With PBEsol+SOC, we obtain for the V-Au compound VAu (#123) (+3% uniaxial deformation along [001]) a calculated bandgap energy of 0.00 eV.
With AK13, we obtain for tetragonal perovskite barium titanate (under +5.4% shear between [100] and [001]) a median energy of optical transitions of 6.503 eV.